Calculated properties

indium sulphide (C2/m, monoclinic) / r2SCAN shifted to the HSE06 gap / computed onset above band gap: 0.20 eV / onset of direct absorption at 10 per μm: 2.86 eV / direct absorption at 589 nm: 1.7 per μm / efficiency of an ideal solar cell 0.5 μm thick by direct absorption: 20.2 %
LuPoBr (Pmmn, orthorhombic) / r2SCAN shifted to the HSE06 gap + SOC / computed onset above band gap: 1.01 eV / onset of direct absorption at 10 per μm: 2.38 eV / direct absorption at 589 nm: 2.7 per μm / efficiency of an ideal solar cell 0.5 μm thick by direct absorption: 9.7 %
Tl₃TiCl₆ (P2₁/c, monoclinic) / r2SCAN+U+rVV10 shifted to the HSE06 gap / computed onset above band gap: 0.14 eV / onset of direct absorption at 10 per μm: 4.08 eV / direct absorption at 589 nm: 0.00 per μm / efficiency of an ideal solar cell 0.5 μm thick by direct absorption: 4.4 %
BaAg₂SiO₄ (I4̄2m, tetragonal) / r2SCAN shifted to the HSE06 gap / computed onset above band gap: 1.43 eV / onset of direct absorption at 10 per μm: 4.95 eV / direct absorption at 589 nm: 0.00 per μm / efficiency of an ideal solar cell 0.5 μm thick by direct absorption: 1.0 %
Fr₅AgO₂Te (P4/mmm, tetragonal) / r2SCAN+rVV10 shifted to the HSE06 gap / computed onset above band gap: 1.05 eV / onset of direct absorption at 10 per μm: 3.27 eV / direct absorption at 589 nm: 0.016 per μm / efficiency of an ideal solar cell 0.5 μm thick by direct absorption: 5.0 %
perovskite LTON (Imma, orthorhombic) / r2SCAN shifted to the HSE06 gap / computed onset above band gap: 0.11 eV / onset of direct absorption at 10 per μm: 2.35 eV / direct absorption at 589 nm: 0.13 per μm / efficiency of an ideal solar cell 0.5 μm thick by direct absorption: 18.6 %
Tl₂BaUCl₈ (Pmmm, orthorhombic) / r2SCAN+rVV10 shifted to the HSE06 gap / computed onset above band gap: 0.11 eV / onset of direct absorption at 10 per μm: 5.22 eV / direct absorption at 589 nm: 0.00 per μm / efficiency of an ideal solar cell 0.5 μm thick by direct absorption: 5.2 %
RbNaCd3O4 (Cm) / r2SCAN shifted to the HSE06 gap / computed onset above band gap: 0.03 eV / onset of direct absorption at 10 per μm: 2.50 eV / direct absorption at 589 nm: 5.3 per μm / efficiency of an ideal solar cell 0.5 μm thick by direct absorption: 25.8 %
Na₃MnTi₂S₆ (P1̄, triclinic) / r2SCAN shifted to the HSE06 gap / computed onset above band gap: 0.21 eV / onset of direct absorption at 10 per μm: 1.61 eV / direct absorption at 589 nm: 22 per μm / efficiency of an ideal solar cell 0.5 μm thick by direct absorption: 28.1 %
silver bismuth diselenide (P3̄m1, trigonal) / r2SCAN shifted to the HSE06 gap + SOC / computed onset above band gap: 0.56 eV / onset of direct absorption at 10 per μm: 1.18 eV / direct absorption at 589 nm: 64 per μm / efficiency of an ideal solar cell 0.5 μm thick by direct absorption: 9.6 %
ordered Cs₀.₅K₀.₅AuSe (Amm2, orthorhombic) / r2SCAN+rVV10 shifted to the HSE06 gap / computed onset above band gap: 0.71 eV / onset of direct absorption at 10 per μm: 3.56 eV / direct absorption at 589 nm: 0.00 per μm / efficiency of an ideal solar cell 0.5 μm thick by direct absorption: 2.9 %
Ba₃NiSb₂O₉ (P3̄m1, trigonal) / r2SCAN+U shifted to the HSE06 gap / computed onset above band gap: 0.56 eV / onset of direct absorption at 10 per μm: 4.25 eV / direct absorption at 589 nm: 0.00 per μm / efficiency of an ideal solar cell 0.5 μm thick by direct absorption: 10.5 %
Tl2OsCl4F2 (C2/m) / r2SCAN+rVV10 shifted to the HSE06 gap / computed onset above band gap: 0.06 eV / onset of direct absorption at 10 per μm: 3.05 eV / direct absorption at 589 nm: 0.00 per μm / efficiency of an ideal solar cell 0.5 μm thick by direct absorption: 11.8 %
TaV₂O₆ (Amm2, orthorhombic) / r2SCAN+U shifted to the HSE06 gap / computed onset above band gap: 0.19 eV / onset of direct absorption at 10 per μm: 1.70 eV / direct absorption at 589 nm: 37 per μm / efficiency of an ideal solar cell 0.5 μm thick by direct absorption: 26.6 %
Ca₂HfS₄ (Cmmm, orthorhombic) / r2SCAN shifted to the HSE06 gap / computed onset above band gap: 0.15 eV / onset of direct absorption at 10 per μm: 3.77 eV / direct absorption at 589 nm: 0.00 per μm / efficiency of an ideal solar cell 0.5 μm thick by direct absorption: 7.3 %
KLiCdSe₂ (P3m1, trigonal) / r2SCAN+rVV10 shifted to the HSE06 gap / computed onset above band gap: 0.06 eV / onset of direct absorption at 10 per μm: 3.35 eV / direct absorption at 589 nm: 0.35 per μm / efficiency of an ideal solar cell 0.5 μm thick by direct absorption: 17.9 %
Cs₂NpO₂Se₂ (C2/m, monoclinic) / r2SCAN+rVV10 shifted to the HSE06 gap / computed onset above band gap: 0.21 eV / onset of direct absorption at 10 per μm: 2.09 eV / efficiency of an ideal solar cell 0.5 μm thick by direct absorption: 24.2 %
AcAgTeSe (R3̄m, rhombohedral) / r2SCAN+rVV10 shifted to the HSE06 gap / computed onset above band gap: 0.41 eV / onset of direct absorption at 10 per μm: 2.85 eV / direct absorption at 589 nm: 0.32 per μm / efficiency of an ideal solar cell 0.5 μm thick by direct absorption: 15.2 %
Li₃Sc₂PuSe₆ (C2/m, monoclinic) / r2SCAN shifted to the HSE06 gap / computed onset above band gap: 0.28 eV / onset of direct absorption at 10 per μm: 3.01 eV / direct absorption at 589 nm: 0.00 per μm / efficiency of an ideal solar cell 0.5 μm thick by direct absorption: 14.2 %
barium triselenide (P4̄2₁m, tetragonal) / r2SCAN+rVV10 shifted to the HSE06 gap / computed onset above band gap: 0.24 eV / onset of direct absorption at 10 per μm: 2.93 eV / direct absorption at 589 nm: 0.70 per μm / efficiency of an ideal solar cell 0.5 μm thick by direct absorption: 17.6 %
NaEuBO₃ (C2/m, monoclinic) / r2SCAN shifted to the HSE06 gap / computed onset above band gap: 0.19 eV / onset of direct absorption at 10 per μm: 3.47 eV / direct absorption at 589 nm: 0.00 per μm / efficiency of an ideal solar cell 0.5 μm thick by direct absorption: 11.7 %
RbPb₂PuO₆ (R3, rhombohedral) / r2SCAN shifted to the HSE06 gap / computed onset above band gap: 0.21 eV / onset of direct absorption at 10 per μm: 2.64 eV / direct absorption at 589 nm: 0.00 per μm / efficiency of an ideal solar cell 0.5 μm thick by direct absorption: 11.3 %
Tl₃Zn₂VF₉ (P3̄m1, trigonal) / r2SCAN+U shifted to the HSE06 gap / computed onset above band gap: 1.57 eV / onset of direct absorption at 10 per μm: 5.50 eV / direct absorption at 589 nm: 0.00 per μm / efficiency of an ideal solar cell 0.5 μm thick by direct absorption: 1.6 %
HfWO₄ (Cmmm, orthorhombic) / r2SCAN+U shifted to the HSE06 gap / computed onset above band gap: 0.48 eV / onset of direct absorption at 10 per μm: 3.87 eV / direct absorption at 589 nm: 0.11 per μm / efficiency of an ideal solar cell 0.5 μm thick by direct absorption: 15.3 %